DFT results

gas-phase reaction [Zn(SiH3)2]2 → 2 Zn(SiH3)2
functional: r²SCAN-D4//PBE0-D3(BJ)
remark: not checked against measurements
dissociation enthalpy at 298 K: 42.1 kJ/mol